First-principles data

SrCu4As2 (0001) (space group R-3m, no. 166), terminated by a half layer of Sr over As; DFT-r2SCAN; tensile surface stress averaged over directions 0.6 N/m
Ca2PdAuAl4 (100) (space group Amm2, no. 38), terminated by a half layer of CaAu over Al; DFT-r2SCAN; tensile surface stress averaged over directions 1.2 N/m
TiSn2O6 (100) (space group P42/mnm, no. 136), terminated by 3 O over TiSn2; DFT-r2SCAN; tensile surface stress averaged over directions 1.1 N/m
Y4MgAg2Zn (10-11) (space group R-3m, no. 166), terminated by a half layer of Mg over Y; DFT-r2SCAN; tensile surface stress averaged over directions 1.1 N/m
La6P5F (001) (space group C2/m, no. 12), terminated by a half layer of P2F over 3 La; r2SCAN+rVV10; tensile surface stress averaged over directions -0.2 N/m
LaMg2Ni (100) (space group Cmcm, no. 63), terminated by LaMg2Ni over LaMg2Ni; DFT-r2SCAN; tensile surface stress averaged over directions 0.7 N/m
IrGe2 (20-1) (space group C2/m, no. 12), terminated by Ge over Ge and Ir; DFT-r2SCAN; tensile surface stress averaged over directions 1.3 N/m
AuCu3-type YSn3 (100), terminated by a half layer of Sn over YSn; DFT-r2SCAN; tensile surface stress averaged over directions 2.0 N/m
MnFeGe (space group Pmmn), (100) surface, ending in MnFeGe over MnFeGe; DFT-r2SCAN; tensile surface stress averaged over directions 1.0 N/m
C15 Laves phase BaPt2 (100), terminated by a half layer of Ba over 2 Pt; DFT-r2SCAN; tensile surface stress averaged over directions 1.4 N/m
Sc5Bi4Te (110) (space group I4/m, no. 87), terminated by a half layer of ScTe over ScBi; r2SCAN+rVV10; tensile surface stress averaged over directions 0.9 N/m
Ag2ZrF6 (space group P42/mnm), (001) surface, ending in Ag over 2 F; DFT-r2SCAN; tensile surface stress averaged over directions 0.1 N/m